Q: What does HSE12 give for HfTaSi (Ima2)?
A: The theoretical band gap is 0.00 eV.

Q: What does DFT-HSE06 give for monoclinic In₂HgCu₂S₅ (Cm)?
A: The theoretical band gap is 0.81 eV.

Task: estimate the r2SCAN+rVV10+SOC result for tetragonal Sn₃RhLa (I4mm).
Answer: theoretical band gap 0.00 eV

Task: estimate the DFT-HSE06 result for orthorhombic AlGa₂InSbAs₃ (Amm2).
Answer: theoretical band gap 0.33 eV

Task: estimate the mBEEF result for monoclinic Sn₂CdBaTe₄ (P2/m) (lattice parameters set to BaSrSn₂Te₄ values).
Answer: theoretical band gap 0.00 eV

Q: What does DFT-HSE06 give for tetragonal Ga₂V₂Y (I4/mmm) (pressure: 10 GPa)?
A: The theoretical band gap is 0.00 eV.

Task: estimate the DD-r2SCANH result for ZnCu2SiS4 (Pmn21).
Answer: theoretical band gap 2.77 eV
When it is measured, the band gap is 2.99 eV (wurtz-stannite, indirect, E perpendicular to c, extrapolated to 0 K).

Task: estimate the MS-B86bl result for GaTi₃C₂ MAX phase.
Answer: theoretical band gap 0.00 eV